trigonal hafnium zirconium bismuth arsenide HfZrBiAs (P-3m1, trigonal) by r²SCAN → interband ε2 (0.5 eV) 57, interband ε2 (0.75 eV) 42, interband ε2 (1 eV) 33, interband ε2 (1.25 eV) 28, interband ε2 (1.5 eV) 20, interband ε2 (2 eV) 16